binary-encounter-Bethe (BEB) theory on Hartree-Fock orbitals with an ωB97M-V threshold predicts that gaseous HfCl2(OiPr) (name: dichloro(isopropoxo)hafnium) (remark: not checked against measurements; Hartree-Fock's electronic state may differ from DFT's) has a total electron-impact ionization cross section at the peak of 19.1 Å² and an electron ionization (EI) cross-section peak energy of 75 eV.
binary-encounter-Bethe (BEB) theory on Hartree-Fock orbitals with an ωB97M-V threshold gives gaseous MoO2Cl (name: chlorodioxomolybdenum) (remark: not checked against measurements; Hartree-Fock's electronic state may differ from DFT's) a total electron-impact ionization cross section at the peak of 9.11 Å² and an electron ionization (EI) cross-section peak energy of 87 eV.
binary-encounter-Bethe (BEB) theory on Hartree-Fock orbitals with an ωB97M-V threshold gives gaseous TiCl4(OMe2) (name: tetrachloro(dimethyl ether)titanium) (remark: not checked against measurements; Hartree-Fock's electronic state may differ from DFT's) a total electron-impact ionization cross section at the peak of 21.8 Å² and an electron ionization (EI) cross-section peak energy of 76 eV.
binary-encounter-Bethe (BEB) theory on Hartree-Fock orbitals with an ωB97M-V threshold gives gaseous B(OEt) (name: ethoxoboron) (remark: not checked against measurements) a total electron-impact ionization cross section at the peak of 8.27 Å² and an electron ionization (EI) cross-section peak energy of 78 eV.
binary-encounter-Bethe (BEB) theory on Hartree-Fock orbitals with an ωB97M-V threshold predicts that gaseous VH4 (name: vanadium tetrahydride) (remark: not checked against measurements; Hartree-Fock's electronic state may differ from DFT's) has a total electron-impact ionization cross section at the peak of 5.46 Å² and an electron ionization (EI) cross-section peak energy of 69 eV.
binary-encounter-Bethe (BEB) theory on Hartree-Fock orbitals with an ωB97M-V threshold gives gaseous Zr(MeCp)Me (name: methyl(methylcyclopentadienyl)zirconium) (remark: not checked against measurements; Hartree-Fock's electronic state may differ from DFT's) a total electron-impact ionization cross section at the peak of 22.3 Å² and an electron ionization (EI) cross-section peak energy of 68 eV.
binary-encounter-Bethe (BEB) theory on Hartree-Fock orbitals with an ωB97M-V threshold gives gaseous SnMe3(Me-amd) (name: (N,N'-dimethylacetamidinato)trimethyltin) (remark: not checked against measurements) a total electron-impact ionization cross section at the peak of 27.1 Å² and an electron ionization (EI) cross-section peak energy of 73 eV.
binary-encounter-Bethe (BEB) theory on Hartree-Fock orbitals with an ωB97M-V threshold predicts that gaseous LuI2 (name: lutetium diiodide) (remark: not checked against measurements; Hartree-Fock's electronic state may differ from DFT's) has a total electron-impact ionization cross section at the peak of 14.8 Å² and an electron ionization (EI) cross-section peak energy of 55 eV.
binary-encounter-Bethe (BEB) theory on Hartree-Fock orbitals with an ωB97M-V threshold gives gaseous GeMe3(OtBu) (name: (tert-butoxy)trimethylgermane) (remark: not checked against measurements) a total electron-impact ionization cross section at the peak of 23.8 Å² and an electron ionization (EI) cross-section peak energy of 76 eV.
binary-encounter-Bethe (BEB) theory on Hartree-Fock orbitals with an ωB97M-V threshold gives gaseous In(NEtMe)2 (name: bis(ethylmethylamido)indium) (remark: not checked against measurements; its ionization threshold is unsure) a total electron-impact ionization cross section at the peak of 25.0 Å² and an electron ionization (EI) cross-section peak energy of 76 eV.
binary-encounter-Bethe (BEB) theory on Hartree-Fock orbitals with an ωB97M-V threshold gives gaseous Zr(OMe)3(SMe) (name: (methanethiolato)trimethoxozirconium) (remark: not checked against measurements; Hartree-Fock's electronic state may differ from DFT's) a total electron-impact ionization cross section at the peak of 23.2 Å² and an electron ionization (EI) cross-section peak energy of 78 eV.
binary-encounter-Bethe (BEB) theory on Hartree-Fock orbitals with an ωB97M-V threshold gives gaseous Co(MeCp)(CO)2 (name: dicarbonyl(methylcyclopentadienyl)cobalt) (remark: not checked against measurements; its ionization threshold is unsure; Hartree-Fock's electronic state may differ from DFT's) a total electron-impact ionization cross section at the peak of 20.4 Å² and an electron ionization (EI) cross-section peak energy of 90 eV.
binary-encounter-Bethe (BEB) theory on Hartree-Fock orbitals with an ωB97M-V threshold gives gaseous NI2 (name: nitrogen diiodide) (remark: not checked against measurements; its ionization threshold is unsure) a total electron-impact ionization cross section at the peak of 12.0 Å² and an electron ionization (EI) cross-section peak energy of 58 eV.
binary-encounter-Bethe (BEB) theory on Hartree-Fock orbitals with an ωB97M-V threshold gives gaseous PH(NHMe)2 (name: bis(methylamino)phosphine) (remark: not checked against measurements) a total electron-impact ionization cross section at the peak of 14.1 Å² and an electron ionization (EI) cross-section peak energy of 73 eV.
binary-encounter-Bethe (BEB) theory on Hartree-Fock orbitals with an ωB97M-V threshold gives gaseous TaF4(OiPr) (name: tetrafluoro(isopropoxo)tantalum) (remark: not checked against measurements; Hartree-Fock's electronic state may differ from DFT's) a total electron-impact ionization cross section at the peak of 15.3 Å² and an electron ionization (EI) cross-section peak energy of 102 eV.
binary-encounter-Bethe (BEB) theory on Hartree-Fock orbitals with an ωB97M-V threshold gives gaseous OsH3 (name: osmium trihydride) (remark: not checked against measurements; Hartree-Fock's electronic state may differ from DFT's) a total electron-impact ionization cross section at the peak of 7.82 Å² and an electron ionization (EI) cross-section peak energy of 66 eV.